BN in F-43m, defect pair of the B vacancy and Si substituting for B, charge -2, atom: N with 2 B at 1.46 Å and 1 Si at 1.61 Å, 1.6 Å from the defect
functional: PBEsol ΔSCF on r²SCAN geometries
remark: such values missed their lab check
N 1s core-level binding energy shift from the defect-free crystal: -3.09 eV

InP, Nb substituting for In, ground-state structure at each charge state q
functional: HSE06
E(2+/+) - E_VBM: 0.25 eV
pressure coefficient of the energy separation from the VBM up to the (+2/+1) level: -20 meV/GPa
pressure coefficient of the energy separation from the (+2/+1) level up to the CBM: 109 meV/GPa

cubic Y2O3, defect pair of the O vacancy and Si substituting for Y, charge +2, spin 1/2, on the Y site with 6 O at a mean 2.28 Å, about C1 symmetry, nucleus: O with 4 Y at 2.20 to 2.36 Å, 6.06 Å from the atom with the most spin
functional: HSE06
¹⁷O A_iso: -10.6 MHz
¹⁷O anisotropic HFCC A_aniso (A∥ = A_iso + 2A_aniso): -1.39 MHz
e²qQ/h for ¹⁷O: -0.73 MHz
ηQ: 0.47
Voronoi atomic spin population ρ: 0.010 electrons
l = 0 projected spin population in the atom's PAW sphere: 0.001 electrons

InMe3 adsorbed on GaAs(100)-(2×2), ending in As-S pairs, 0.78 intact molecules per nm²
functional: HSE06-D3//r²SCAN+rVV10
remark: not checked against measurements; at best metastable, as a reacted form is lower in r2SCAN+rVV10
energy of adsorption, negative when adsorption is favorable: -1.07 eV

surface reaction Mo(CH2CHCHCH2)3_ads → Mo(CH2CHCHCH2)2(CH2CHCCH2)_ads + H_ads on Mo(110) with 1.7 × 10¹⁴ cm⁻² of preadsorbed CH2CHCHCH2, 1.75 nm² of surface per periodic cell
functional: rev-vdW-DF2
remark: this method missed its lab check on clean surfaces' barriers; any barrier to entering the layer is left out
energy of the activated complex relative to the reactant in the gas phase: -3.15 eV

O vacancy near the interface of nitrided SiO2 on Si0.75Ge0.25(110) strained to Si, distance to interface 1 = 3.4 Å, in a-SiO2, Si coordination number 2
functional: TASK
remark: one site in one model; one charge is only metastable; the same calculation in HSE06 missed its lab check
(+2/+1) charge transition level above the VBM of Si0.75Ge0.25: -0.40 eV
(+2/0) charge transition level above the VBM of Si0.75Ge0.25: -1.23 eV
(+1/0) charge transition level above the VBM of Si0.75Ge0.25: -2.05 eV

rutile (TiO2), Mo substituting for Ti, charge 0, spin 1, about C2h symmetry, nucleus: Ti with 6 O at 1.93 to 1.98 Å, 3.58 Å from the atom with the most spin, mean of 2 alike
functional: r²SCAN on HSE06 geometries
remark: hardly checked against measurements for such a metal; in a test radical the isotropic part was over 25% off the all-electron value
isotropic part of the ⁴⁷Ti hyperfine tensor: -1.56 MHz
dipolar hyperfine constant T for ⁴⁷Ti (A∥ = a_iso + 2T): -0.34 MHz

amorphous SiO2 with a surface OH density of 4.1 nm⁻², band of the Si-O stretch of OH bonded to Si (the lower in wavenumber of 2 such; one mode per cell) at the reacting site before the step O-SiHCl2* + H2O → O-SiHCl(OH)* + HCl (earlier: SiHCl3 binds at O-H and loses Cl as HCl), cell covering 1.5 square nanometres
functional: rev-vdW-DF2
remark: not checked against measurements; one small patch, and a learned potential made the glass
infrared intensity I⊥ (per cell, field perpendicular to the surface plane): 19 km/mol

zinc and germanium co-doped GaN, hexagonal BN-like polymorph with planarity enforced, 25% and 25% of cation sites respectively, 0 GPa, Ga24Zn12Ge12N48 quasirandom supercell, single configuration
functional: LDA
remark: not checked against measurements
energy relative to the wurtzite phase: 445.3 meV per formula unit

3C-SiC in F-43m, Au substituting for C, [defect] = 1×10²⁰ cm⁻³, q = +1, ignoring scattering from mobile carriers
functional: r²SCAN + T-matrix and Boltzmann transport
remark: this method missed its lab check on dopants that give free carriers; rough, as its electronic state depends on the k-points
phonon thermal conductivity at room temperature with the defect's mass mismatch but unchanged force constants: 164 W/mK

H atom on the mixed Al/Co-terminated CoAl(110) surface bearing 3.3 N(CH3)2/nm², 0.91 nm² of surface per periodic cell
functional: RPBE//rev-vdW-DF2
remark: the same calculation in rev-vdW-DF2 missed its lab check on clean surfaces
formation energy referenced to gas-phase H2: -0.60 eV
ΔE_ads relative to the clean surface (positive = weaker adsorption): 0.00 eV

amorphous In-Ga-O with In:Ga = 1:5, O atom (bonded to 2 In and 1 Ga; 2.91 Å from the defect) at interstitial H (charge -1; as H on metal; nearest metals In at 1.8 Å, In at 2.0 Å, Ga at 2.8 Å, Ga at 2.8 Å and In at 3.2 Å)
functional: LAK on r²SCAN geometries
remark: such values missed their lab check; a learned potential made the glass; usually not the lowest form at this charge; includes a lasting rearrangement of the glass
¹⁷O QCC (C_Q): 4.99 MHz

polar o-Hf0.5Zr0.5O2 co-doped on the cation sublattice with Zn (6.25%) and W (6.25%), unstressed, one Hf14Zr14Zn2W2O64 special quasi-random structure, single-domain, long axis labelled 1, positive 3 along the polarization relative to the fluorite parent phase
functional: r2SCAN
remark: not checked against measurements
piezoelectric constant e33: -1.55 C m⁻²
piezoelectric constant e31: -2.70 C m⁻²
piezoelectric constant e32: -1.80 C m⁻²
piezoelectric constant e15: -0.41 C m⁻²
piezoelectric constant e24: 0.65 C m⁻²

GaN, La substituting for Ga, q = +1, S = 1/2, n_def = 1 × 10²⁰ cm⁻³, T = 300 K, RTA solution, no scattering by free electrons or holes
functional: PBEsol (partly with r²SCAN force constants) + T-matrix and Boltzmann transport
remark: the same calculation in r2SCAN missed its lab check on dopants that give free carriers; the defect's scattering is probably a little low; leaves out scattering by the defect's spin or reorientation; rough, as its electronic state depends on the k-points; sensitive to a small gap between the defect's levels
frequency below which phonons carry 50% of the heat: 4.0 THz
phonon mean free path Λ corresponding to a normalized cumulative thermal conductivity of 50%: 120 nm

Cl-terminated (-111) surface of monoclinic HfO2 with 9.2 Cl atoms per nm², reaction Hf* + 4 Cl* + CF3COOH(g) → Hf vacancy + HfCl3(CF3COO)(g) + HCl(g) at a top Hf atom (originally bonded to 4 O and 3 Cl), simulation cell with a 1.31 nm² cross-section parallel to the surface
functional: ωB97M-V//r²SCAN+rVV10
remark: r2SCAN+rVV10 missed its lab check on which materials etch; includes the strain of a crowded layer; may include a rearrangement of the surface
overall reaction energy per removed atom: 1.91 eV

monoclinic (P21/c) HfO2 with Si on 6.25% of the cation sites and Ce on 6.25% of the cation sites, stress-free, one quasi-random Hf28Si2Ce2O64 cell
functional: HSE06 on r²SCAN+rVV10 geometries
remark: not checked against measurements
energy above the polar orthorhombic phase (Pca2_1): -61.3 meV per formula unit